Computed values

Task: estimate the PBEsol result for orthorhombic GeIn2S2Te2 (space group Pmm2) (at 0.5 GPa).
Answer: density of electronic states g(E) within roughly 0.4 eV on either side of the Fermi level 0.284 states/eV per atom

Task: estimate the r²SCAN+D3(BJ) result for orthorhombic ReS8TiV2 (space group Pmm2).
Answer: ΔH_f -1.11 eV atom⁻¹

Task: estimate the HSE03 result for Mo.
Answer: theoretical VBM–CBM gap 0.00 eV
Measurements on it find a band gap of 0 eV (a metal, no gap).

Q: What does PBEsol give for tetragonal Au2CaSn7 (space group I4/mmm) (+0.75% uniaxial strain along [001])?
A: The cell volume per atom is 25.6 Å^3/atom.

Task: estimate the PBEsol result for MoCo3 (space group R-3m).
Answer: density of electronic states g(E) within roughly 0.4 eV on either side of the Fermi level 0.941 states/eV per atom, electron spin polarization in an energy window around E_F -1.72 % and highest spin moment of any atom 0.291 Bohr magnetons

Q: What does PBEsol give for monoclinic Au2Ba4O (space group P21/m)?
A: The density of electronic states g(E) within roughly 0.4 eV on either side of the Fermi level is 0.658 states/eV per atom.

Task: estimate the SG4 result for tetragonal O3SZn4 (space group I-42m).
Answer: Voigt–Reuss–Hill shear modulus 34.98 GPa, polycrystalline Young's modulus (Hill) 95.74 GPa, elastic modulus C11 150.6 GPa, elastic modulus C12 109.7 GPa and elastic modulus C13 108.9 GPa

Q: What does r²SCAN+rVV10 give for orthorhombic AlRu6Ti5 (space group Immm)?
A: The density of electronic states g(E) within roughly 0.4 eV on either side of the Fermi level is 0.309 states/eV per atom.